Crystal; Space group; Theory; Result
RbVO(PO4); P212121; r2SCAN+U; "electrons per atom (filled shells, O 2p) 4.9; band centre from the valence band top (filled shells, O 2p) -3.94 eV"
Pa2Na3KSe6; C2/m, #12; r2SCAN+rVV10; "electrons per atom (filled shells, K 3p) 6.0; band centre from the valence band top (filled shells, K 3p) -13.81 eV; electrons per atom (filled shells, Pa 6d) 2.4; electrons per atom (filled shells, Pa 5f) 1.8; band centre from the valence band top (filled shells, Pa 5f) -0.98 eV; electrons per atom (filled shells, Se 4p) 4.7"
AuHfGe2; P4/nmm, #129; DFT-r2SCAN; "electrons per atom (filled shells, Hf 5d) 3.2; band centre from the Fermi level (filled shells, Hf 5d) -2.74 eV; electrons per atom (filled shells, Au 5d) 9.6; band centre from the Fermi level (filled shells, Au 5d) -5.05 eV; electrons per atom (filled shells, Ge 4s) 1.4; band centre from the Fermi level (filled shells, Ge 4s) -8.64 eV"
ScLa3K4S8; R-3m, #166; r2SCAN+rVV10; "electrons per atom (filled shells, S 3p) 4.9; band centre from the valence band top (filled shells, S 3p) -1.15 eV"
UEr2Cs2S6; C2/m, #12; r2SCAN+rVV10; "electrons per atom (filled shells, S 3p) 4.8; band centre from the valence band top (filled shells, S 3p) -2.69 eV"
ThTlSe2Cl; P21/m, #11; r2SCAN+rVV10; "electrons per atom (filled shells, Se 4p) 4.5; band centre from the valence band top (filled shells, Se 4p) -1.50 eV; electrons per atom (filled shells, Cl 3p) 5.3; band centre from the valence band top (filled shells, Cl 3p) -2.74 eV"
La5Cu2Ag; I4/mcm; DFT-r2SCAN; "electrons per atom (filled shells, La 5d) 2.3; band centre from the Fermi level (filled shells, La 5d) -1.34 eV; electrons per atom (filled shells, La 4f) 0.1; band centre from the Fermi level (filled shells, La 4f) -1.14 eV; electrons per atom (filled shells, Cu 3d) 9.7; band centre from the Fermi level (filled shells, Cu 3d) -3.19 eV"
SnIn2Sr5; I4/mcm, #140; DFT-r2SCAN; "electrons per atom (filled shells, Sn 5p) 4.3; band centre from the Fermi level (filled shells, Sn 5p) -1.23 eV"
Pt4VCa2Ge3; P-4m2, #115; DFT-r2SCAN; "electrons per atom (filled shells, V 3d) 3.9; band centre from the Fermi level (filled shells, V 3d) -1.85 eV; electrons per atom (filled shells, Pt 5d) 9.0; band centre from the Fermi level (filled shells, Pt 5d) -4.06 eV; electrons per atom (filled shells, Ge 4s) 1.5; band centre from the Fermi level (filled shells, Ge 4s) -9.38 eV"
RhPd6Pt5; Immm; DFT-r2SCAN; "electrons per atom (filled shells, Rh 4d) 8.1; band centre from the Fermi level (filled shells, Rh 4d) -2.62 eV; electrons per atom (filled shells, Pd 4d) 9.2; band centre from the Fermi level (filled shells, Pd 4d) -2.88 eV; electrons per atom (filled shells, Pt 5d) 8.9; band centre from the Fermi level (filled shells, Pt 5d) -3.13 eV"
CdNaCs2F6; Fm-3m, #225; DFT-r2SCAN; "electrons per atom (filled shells, Cs 5p) 5.9; band centre from the Fermi level (filled shells, Cs 5p) -4.67 eV; electrons per atom (filled shells, Cd 4d) 9.8; band centre from the Fermi level (filled shells, Cd 4d) -5.72 eV; electrons per atom (filled shells, F 2p) 5.7; band centre from the Fermi level (filled shells, F 2p) -1.45 eV"
BeRbH3; P21/c, #14; DFT-r2SCAN; "electrons per atom (filled shells, Rb 4p) 6.0; band centre from the valence band top (filled shells, Rb 4p) -9.55 eV; electrons per atom (filled shells, H 1s) 1.2; band centre from the valence band top (filled shells, H 1s) -1.61 eV"
NiMgY3; P21/m, #11; DFT-r2SCAN; "electrons per atom (filled shells, Y 4d) 2.2; band centre from the Fermi level (filled shells, Y 4d) -1.36 eV; electrons per atom (filled shells, Ni 3d) 8.9; band centre from the Fermi level (filled shells, Ni 3d) -2.04 eV"
Al2NiHf; Cmcm, #63; DFT-r2SCAN; "electrons per atom (filled shells, Hf 5d) 3.1; band centre from the Fermi level (filled shells, Hf 5d) -2.68 eV; electrons per atom (filled shells, Ni 3d) 8.9; band centre from the Fermi level (filled shells, Ni 3d) -2.76 eV; electrons per atom (filled shells, Al 3p) 2.4; band centre from the Fermi level (filled shells, Al 3p) -3.73 eV"
C18H22N4O8; P-1, #2; r2SCAN+rVV10; "electrons per atom (filled shells, N 2p) 3.2; band centre from the valence band top (filled shells, N 2p) -6.35 eV"
EuGa3(BO3)4; C2; DFT-r2SCAN; "electrons per atom (filled shells, Eu 5d) 1.0; band centre from the valence band top (filled shells, Eu 5d) -3.29 eV; electrons per atom (filled shells, Eu 4f) 6.2; band centre from the valence band top (filled shells, Eu 4f) -1.07 eV; electrons per atom (filled shells, Ga 4s) 0.5; band centre from the valence band top (filled shells, Ga 4s) -6.77 eV"
InPt3Mg2Y3; Amm2, #38; DFT-r2SCAN; "electrons per atom (filled shells, Y 4d) 2.1; band centre from the Fermi level (filled shells, Y 4d) -2.49 eV; electrons per atom (filled shells, Pt 5d) 9.1; band centre from the Fermi level (filled shells, Pt 5d) -3.48 eV; electrons per atom (filled shells, In 5s) 1.3; band centre from the Fermi level (filled shells, In 5s) -6.05 eV"
KGdGeSe4; P21; r2SCAN+rVV10; "electrons per atom (filled shells, K 3p) 6.0; band centre from the valence band top (filled shells, K 3p) -13.33 eV; electrons per atom (filled shells, Gd 5d) 1.7; electrons per atom (filled shells, Gd 4f) 7.1; band centre from the valence band top (filled shells, Gd 4f) -4.70 eV; electrons per atom (filled shells, Ge 4s) 1.2"
Fe2Pd5Pt; Pbam; DFT-r2SCAN; "electrons per atom (filled shells, Fe 3d) 6.3; band centre from the Fermi level (filled shells, Fe 3d) -4.14 eV; electrons per atom (filled shells, Pd 4d) 9.3; band centre from the Fermi level (filled shells, Pd 4d) -3.06 eV; electrons per atom (filled shells, Pt 5d) 9.1; band centre from the Fermi level (filled shells, Pt 5d) -3.36 eV"
C21H16NOP; P-1, #2; r2SCAN+rVV10; "electrons per atom (filled shells, C 2p) 2.8; band centre from the valence band top (filled shells, C 2p) -4.91 eV; electrons per atom (filled shells, H 1s) 0.7; band centre from the valence band top (filled shells, H 1s) -6.06 eV; electrons per atom (filled shells, P 3p) 2.8; band centre from the valence band top (filled shells, P 3p) -2.81 eV"
CuTaGe; Pnma, #62; DFT-r2SCAN; "electrons per atom (filled shells, Ge 4p) 3.3; band centre from the Fermi level (filled shells, Ge 4p) -4.58 eV"
Fe6CrGe; Pm-3, #200; DFT-r2SCAN; "electrons per atom (filled shells, Cr 3d) 5.0; band centre from the Fermi level (filled shells, Cr 3d) -2.84 eV; electrons per atom (filled shells, Fe 3d) 6.7; band centre from the Fermi level (filled shells, Fe 3d) -2.88 eV; electrons per atom (filled shells, Ge 4s) 1.5; band centre from the Fermi level (filled shells, Ge 4s) -9.85 eV"
Pd6SbTe2; I4mm; DFT-r2SCAN; "electrons per atom (filled shells, Pd 4d) 9.3; band centre from the Fermi level (filled shells, Pd 4d) -3.09 eV; electrons per atom (filled shells, Sb 5s) 1.6; band centre from the Fermi level (filled shells, Sb 5s) -10.23 eV; electrons per atom (filled shells, Sb 5p) 3.2; band centre from the Fermi level (filled shells, Sb 5p) -4.80 eV"
ZnSb2H4F16; P-1, #2; r2SCAN+rVV10; "electrons per atom (filled shells, Zn 3d) 10; band centre from the valence band top (filled shells, Zn 3d) -2.26 eV; electrons per atom (filled shells, Sb 5s) 0.6; band centre from the valence band top (filled shells, Sb 5s) -7.13 eV; electrons per atom (filled shells, Sb 5p) 0.8; band centre from the valence band top (filled shells, Sb 5p) -3.74 eV"